Computed values

When the (100) surface plane of Au₃Bi in Pmmn (11.6 Å slab) is calculated with PBE (remark: doubtful), the D(E) averaged from about 0.2 eV below to about 0.2 eV above EF is 0.371 states/eV per atom.
When the (112̄0) surface plane of Ti₂InC in P6₃/mmc (6.2 Å slab) is calculated with PBE, the D(E) averaged from about 0.2 eV below to about 0.2 eV above EF is 0.838 states/eV per atom.
We ran PBEsol on D019 MoCo₃ and found that its D(E) averaged from about 0.2 eV below to about 0.2 eV above EF is 0.791 states/eV per atom, its spin polarization near the Fermi level is -9.82 % and its largest atomic spin magnetic moment is 0.364 Bohr magnetons.
When the (112̄0) surface plane of SrMn₂As₂ in P3̄m1 (4.0 Å slab) is calculated with r²SCAN (remark: not the ground state), the D(E) averaged from about 0.2 eV below to about 0.2 eV above EF is 0.376 states/eV per atom, the spin polarization near the Fermi level is 53.42 % and the largest atomic spin magnetic moment is 3.610 Bohr magnetons.
We ran PBEsol on the (0001) surface plane of BaSr₄ in R3̄m (17.2 Å slab) and found that its D(E) averaged from about 0.2 eV below to about 0.2 eV above EF is 1.636 states/eV per atom.
When a (001) slab of Ru₂Al₃ (thickness ~7 Å, Ge replacing the outermost Al atoms) is calculated with PBE (remark: doubtful), the D(E) averaged from about 0.2 eV below to about 0.2 eV above EF is 0.530 states/eV per atom.
When Cu₂As in P4/nmm is calculated with r²SCAN, the D(E) averaged from about 0.2 eV below to about 0.2 eV above EF is 0.318 states/eV per atom.
We ran PBE on the (110) surface plane of LiRuGa₂ in Fm3̄m (8.6 Å slab) and found that its D(E) averaged from about 0.2 eV below to about 0.2 eV above EF is 0.397 states/eV per atom.
When the (110) surface of MoRu2Al in Fm-3m (8.6 Å film) is calculated with PBE, the D(E) averaged from about 0.2 eV below to about 0.2 eV above EF is 0.674 states/eV per atom.
We ran PBEsol on the (100) surface of PdAg2 in C2/m (12.7 Å film) and found that its D(E) averaged from about 0.2 eV below to about 0.2 eV above EF is 0.344 states/eV per atom.
We ran optB88-vdW on the (110) surface plane of W₃Mo₄ in C2/m (8.6 Å slab) and found that its D(E) averaged from about 0.2 eV below to about 0.2 eV above EF is 0.888 states/eV per atom.
When a (112̄0) slab of AlCu (thickness ~10 Å, Sn replacing the outermost Al atoms) is calculated with LDA+SOC, the D(E) averaged from about 0.2 eV below to about 0.2 eV above EF is 0.225 states/eV per atom.
We ran PBE on the (110) surface of MnZn in Pm-3m (6.2 Å film) and found that its D(E) averaged from about 0.2 eV below to about 0.2 eV above EF is 0.861 states/eV per atom, its spin polarization near the Fermi level is -54.03 % and its largest atomic spin magnetic moment is 3.370 Bohr magnetons.
When SiC in Cm is calculated with RPBE, the D(E) averaged from about 0.2 eV below to about 0.2 eV above EF is 0.209 states/eV per atom.
When the (11-20) surface of WC-type NbN in P-6m2 (8.9 Å film) is calculated with LDA, the D(E) averaged from about 0.2 eV below to about 0.2 eV above EF is 0.576 states/eV per atom.
We ran r²SCAN on a (110) slab of ScAu₂In (thickness ~7 Å, Li replacing the outermost Au atoms) (remark: doubtful) and found that its D(E) averaged from about 0.2 eV below to about 0.2 eV above EF is 0.755 states/eV per atom.